With r²SCAN, we obtain for silver fluoride (AgF) (space group P6_3/mmc, No. 194) an electron density of states mass of 0.43 m_e, an effective density of conduction states at 300 K of 7.2e+18 per cm³, a hole mass of 2.0 m_e, a hole density of states mass of 9.0 m_e, an effective density of valence states at 300 K of 6.8e+20 per cm³ and a distance to the next valence band of 0.00 eV. Calculations on MgTeO3·6H2O (space group R3, No. 146) with r2SCAN+rVV10 yield an electron density of states mass of 5.1 m_e, an effective density of conduction states at 300 K of 2.9e+20 per cm³, a distance to the next conduction band of 0.08 eV, a hole mass of 6.3 m_e, a hole density of states mass of 20 m_e and an effective density of valence states at 300 K of 2.3e+21 per cm³. Calculations on TlSbF6 (space group R-3m, No. 166) with r²SCAN yield an electron density of states mass of 2.0 m_e, an effective density of conduction states at 300 K of 7.3e+19 per cm³, a distance to the next conduction band of 2.57 eV, a hole mass of 3.2 m_e, a hole density of states mass of 11 m_e and an effective density of valence states at 300 K of 9.5e+20 per cm³. Calculations on strontium tantalum molybdenum oxide (Sr2TaMoO6) (space group P2_1/c, No. 14) with r2SCAN+U yield an electron density of states mass of 1.7 m_e, an effective density of conduction states at 300 K of 5.5e+19 per cm³, a distance to the next conduction band of its spin of 0.47 eV, a hole mass of 2.4 m_e, a hole density of states mass of 4.1 m_e and an effective density of valence states at 300 K of 2.1e+20 per cm³. Calculations on cesium rubidium rhenium oxide (Cs3Rb2ReO6) (space group C2/m, No. 12) with r²SCAN yield an electron density of states mass of 1.3 m_e, an effective density of conduction states at 300 K of 3.9e+19 per cm³, a distance to the next conduction band of 0.29 eV, a hole mass of 6.5 m_e, a hole density of states mass of 15 m_e and an effective density of valence states at 300 K of 1.4e+21 per cm³. With r2SCAN+rVV10, we obtain for C16H10HgN4O2 (space group P-1) an electron density of states mass of 1.1 m_e, an effective density of conduction states at 300 K of 2.9e+19 per cm³, a distance to the next conduction band of 0.33 eV, a hole mass of 1.8 m_e, a hole density of states mass of 3.3 m_e and an effective density of valence states at 300 K of 1.5e+20 per cm³. With r2SCAN+rVV10, we obtain for lithium magnesium scandium bromide (LiMgScBr6) (space group P-31c, No. 163) an electron density of states mass of 13 m_e, an effective density of conduction states at 300 K of 1.1e+21 per cm³, a distance to the next conduction band of 0.00 eV, a hole mass of 1.4 m_e, a hole density of states mass of 2.5 m_e and an effective density of valence states at 300 K of 9.9e+19 per cm³. Calculations on Li4P2O7 (space group P2_1/c, No. 14) with r²SCAN yield an electron density of states mass of 0.61 m_e, an effective density of conduction states at 300 K of 1.2e+19 per cm³, a distance to the next conduction band of 0.57 eV, a hole mass of 17 m_e, a hole density of states mass of 16 m_e and an effective density of valence states at 300 K of 1.5e+21 per cm³. With r²SCAN, we obtain for silver ruthenium fluoride (AgRuF6) (space group P-31c, No. 163) an electron density of states mass of 18 m_e, an effective density of conduction states at 300 K of 2e+21 per cm³, a distance to the next conduction band of its spin of 0.00 eV, a hole mass of 16 m_e, a hole density of states mass of 17 m_e and an effective density of valence states at 300 K of 1.7e+21 per cm³. Calculations on Ba5P4 (space group Pnma) with r2SCAN+rVV10 yield an electron density of states mass of 6.6 m_e, an effective density of conduction states at 300 K of 4.2e+20 per cm³, a distance to the next conduction band of 0.00 eV, a hole mass of 1.0 m_e, a hole density of states mass of 1.3 m_e and an effective density of valence states at 300 K of 3.7e+19 per cm³. Calculations on ilmenite-type KSbO3 with r²SCAN yield an electron density of states mass of 0.47 m_e, an effective density of conduction states at 300 K of 8.1e+18 per cm³, a distance to the next conduction band of 2.96 eV, a hole mass of 8.7 m_e, a hole density of states mass of 24 m_e and an effective density of valence states at 300 K of 3e+21 per cm³. Calculations on niobium rhodium germanide (NbRhGe) (space group F-43m, No. 216) with r²SCAN yield an electron density of states mass of 0.60 m_e, an effective density of conduction states at 300 K of 1.2e+19 per cm³, a distance to the next conduction band of 0.61 eV, a hole mass of 0.47 m_e, a hole density of states mass of 1.8 m_e and an effective density of valence states at 300 K of 6e+19 per cm³. With r2SCAN+U+rVV10, we obtain for francium sodium manganese chloride (Fr3NaMn2Cl8) (space group P-3m1, No. 164) an electron density of states mass of 0.46 m_e, an effective density of conduction states at 300 K of 7.8e+18 per cm³, a distance to the next conduction band of its spin of 0.41 eV, a hole mass of 5.3 m_e, a hole density of states mass of 9.2 m_e and an effective density of valence states at 300 K of 7e+20 per cm³. Calculations on O'3-NaNiO2 (space group C2/m) with r2SCAN+U yield an electron density of states mass of 4.0 m_e, an effective density of conduction states at 300 K of 2e+20 per cm³, a distance to the next conduction band of its spin of 1.53 eV, a hole mass of 2.3 m_e, a hole density of states mass of 4.1 m_e and an effective density of valence states at 300 K of 2.1e+20 per cm³. With r2SCAN+rVV10, we obtain for francium thallium bromide (FrTl5Br6) (space group C2/m, No. 12) an electron density of states mass of 0.59 m_e, an effective density of conduction states at 300 K of 1.1e+19 per cm³, a distance to the next conduction band of 0.40 eV, a hole mass of 1.0 m_e, a hole density of states mass of 1.4 m_e and an effective density of valence states at 300 K of 4.1e+19 per cm³. Calculations on C7H9N3O2 (space group P-1, No. 2) with r2SCAN+rVV10 yield an electron density of states mass of 3.5 m_e, an effective density of conduction states at 300 K of 1.6e+20 per cm³, a distance to the next conduction band of 0.46 eV, a hole mass of 8.5 m_e, a hole density of states mass of 14 m_e and an effective density of valence states at 300 K of 1.3e+21 per cm³.